C3 N1 Ti4 (Pm3̄m, no. 221), point defect O_N, 1 in 4 by DFT-PBEsol → a-axis length 4.271 angstrom, mean dopant-site bond length (CN = 6) 2.184 angstrom, volume change per atom 0.113 %
ordered Mg₀.₅Zn₀.₅O (Pmc2₁, no. 26), neutral point defect v_Mg, 32-atom cell, from the pure elements by DFT-PBEsol → ΔEf 8.33 eV
nickel monoaluminide (R3̄m, no. 166), (101̄0) slab, 4.7 Å film by DFT-PBE → average nearest-neighbor distance ⟨dNN⟩ 2.369 angstrom, z_max − z_min of the slab's atomic positions 3.871 angstrom, minimum distance between any two atoms 2.356 angstrom
ordered Sn₀.₂₅Si₀.₂₅Ge₀.₅ (C2/m, no. 12), (100) slab, 20.5 Å film, hydrogen-capped by hybrid DFT (HSE06) → calculated energy gap 0.68 eV
Ga5P2As3 (Cm) by DFT-PBEsol (remark: without LO-TO splitting) → highest optical phonon frequency at Γ 362 cm-1
ordered HfGe₀.₅Si₁.₅ (C2, no. 5), (100) slab, 8.8 Å film by DFT-PBEsol → vacuum work function 4.10 eV
Mo1 Ti1 (Cmmm, no. 65) by DFT-PBE → atomic volume 16.0 Å3/atom
rock-salt silver monochloride (Fm3̄m, no. 225), (001) slab, 5.6 Å film by DFT-PBE → average nearest-neighbor distance ⟨dNN⟩ 2.740 angstrom, z_max − z_min of the slab's atomic positions 3.017 angstrom, minimum distance between any two atoms 2.740 angstrom
calcium manganese oxide (Pnma, no. 62), (100) slab, 10.6 Å film by SevenNet-0 (machine-learned potential) (remark: not the ground state) → surface energy 0.92 J m-2
Ge1 Ir1 Pt1 Si1 (Pmn2₁, no. 31), (100) slab, 5.4 Å film by PW91 → electronic density of states near the Fermi level (within about 0.2 eV) 0.413 states/eV per atom
Al3As2Sb (I-4m2), neutral As vacancy, 30-atom cell by DFT (LDA) (remark: doubtful: the moment doesn't fit the electron count, so bands are partly filled on this k-mesh) → total spin magnetic moment of the cell 0.886 Bohr magnetons, highest spin moment of any atom 0.144 Bohr magnetons
AlGaN2 (P3m1), (11-20) surface, 4.7 Å film by DFT-PBE → E_vac − E_VBM 5.45 eV
tetragonal barium tin tetrafluoride, point defect Ga_Sn, 1 in 4 by vdW-DF → total spin magnetic moment of the cell 1 Bohr magnetons, highest spin moment of any atom 0.579 Bohr magnetons
Mo1 Se2 Te2 W1 (Pmn2₁, no. 31), freestanding sheet, 3 layers by DFT-PBE (remark: doubtful) → vacuum work function 4.39 eV
Bi8 O8 Se1 Te3 (C2/m, no. 12) by SevenNet-l3i5 (machine-learned potential) → formation energy per atom -0.92 eV per atom
magnesium wolframate (I4₁/amd, no. 141) by DFT-PBEsol → formation energy per atom -2.36 eV per atom; vs expt.: MgWO4 (P2/c): formation enthalpy = -1515.1 kJ/mol (298 K)